Calculated properties

## GeSi$_{3}$TiZr (#5)
HSE06 hybrid DFT results
calculated electronic band gap: 0.00 eV

## As$_{2}$CdP$_{2}$PbSr$_{4}$ (#6)
HSE06 hybrid DFT results
calculated electronic band gap: 1.23 eV

## Ta$_{2}$W (#2)
TM results
calculated electronic band gap: 0.00 eV

## AlB$_{2}$GaN$_{4}$ (#160), pressurized to 9 GPa
HSE06 hybrid DFT results
calculated electronic band gap: 3.97 eV

## Al$_{2}$Mg$_{3}$O$_{6}$ (#160)
evGW0@r2SCAN results
calculated electronic band gap: 6.35 eV

## Ba$_{2}$LaNbO$_{6}$ (#148)
DD-PBE0 results
calculated electronic band gap: 5.18 eV

## CSi$_{3}$ (#157)
HSE06 hybrid DFT results
calculated electronic band gap: 1.50 eV

## MgPbSn$_{2}$Te$_{4}$ (#10), +1.5% (001) biaxial strain
HSE06 hybrid DFT results
calculated electronic band gap: 0.24 eV

## N$_{4}$Y$_{5}$ (#166)
HSE06+D3(BJ) results
calculated electronic band gap: 0.00 eV

## ordered ZnS$_{0.5}$Te$_{0.5}$ (#156), -2.4% (11$\bar{2}$0) biaxial strain
HSE06 hybrid DFT results
calculated electronic band gap: 1.16 eV
experimental value: unstrained ZnS0.5Te0.5 (alloy): band gap = 2.36 eV

## LaMg$_{3}$ (#221)
DFT-LDA results
calculated electronic band gap: 0.00 eV
experimental value: LaMg3 (Fm-3m): band gap = 0 eV (a metal, no gap)

## NaCu3Se2 (P-3m1)
HSE06 hybrid DFT results
calculated electronic band gap: 2.00 eV

## rhombohedral AlLaO$_{3}$ (#167)
HISS results
calculated electronic band gap: 6.09 eV
experimental value: band gap = 5.6 eV (perovskite)

## KLuTe$_{2}$ (#166)
HSE06 hybrid DFT results
calculated electronic band gap: 2.08 eV

## Li3WO3F3 (R3)
GW (G0W0 from PBE) results
calculated electronic band gap: 7.56 eV

## Sc2Ag2C (R-3m)
HSE06 hybrid DFT results
calculated electronic band gap: 0.00 eV